Calculated properties

Task: estimate the HSE06 hybrid DFT result for Sr2Ag2ZrSe2S3 (space group C2/m).
Answer: mean interatomic distance between sulfur and its 2 nearest neighbouring atoms 2.581 Å and mean interatomic distance between selenium and its 2 nearest neighbouring atoms 2.647 Å

Q: What does r2SCAN meta-GGA give for Ga2AlAsS3 (space group Cm)?
A: The mean interatomic distance between sulfur and its 2 nearest neighbouring atoms is 2.284 Å.